compound  system  theory  remark  energy of the solute at its most stable segregation site minus that on a substitutional site in bulk Al3Sc [eV]
Mn substituting for Al at the Σ5 (210)[001] symmetric tilt grain boundary in L1_2-Al3Sc  areal solute density 1/1.12 nm⁻²  PBEsol  not checked against measurements  -0.69